ωB97M-V//ωB97X-D3(BJ) predicts that gaseous InH(NiPr2) (name: (diisopropylamido)hydridoindium) (remark: not checked against measurements) has an adiabatic IP of 5.82 eV. LAK on r2SCAN geometries predicts that an O atom (bonded to 1 In and 3 Zn; 3.61 Å from the defect) at interstitial H (charge -1; as a hydroxyl; nearest metals Ga at 2.4 Å, Zn at 2.5 Å, Ga at 3.1 Å, Ga at 3.6 Å and Zn at 3.6 Å) in amorphous InGaZnO4 with a low mass density of 5.24 g cm⁻³ (remark: such values missed their lab check; a learned potential made the glass; it may ionize in a larger cell; metals trap two of the electrons, and in HSE06 such forms are almost never as stable as charge +1; includes a lasting rearrangement of the glass) has a ¹⁷O NMR quadrupolar coupling parameter C_Q of -3.06 MHz. r²SCAN gives ferroelectric Pca21-phase HfO2 with uncompensated V_O (1.56% of O sites) (Hf32O63 cell at zero stress, coherent polarization reversal along the Pbcm pathway, O ions moving across the cation planes) (remark: the same calculation in r2SCAN+rVV10 missed its lab check; real films switch at far lower fields) an intrinsic coercive field from the maximum slope of the switching path, forward of 18.1 MV/cm and an intrinsic coercive field from the maximum slope of the switching path, backward of 18.1 MV/cm. HSE06//r2SCAN+rVV10 gives the removal of one surface atom as LaCl3(g) on rearranged hexagonal La2O3(0001) surface, hydroxylated with OH groups, with 7.5 Cl/nm² substituted one-for-one for OH (in-plane supercell area: 1.20 nm2) (remark: not checked against measurements; a rebuilt layer, which a real surface needn't reach; an upper bound) a removal energy of the most easily removed site found, with surface species providing any ligands of 4.12 eV.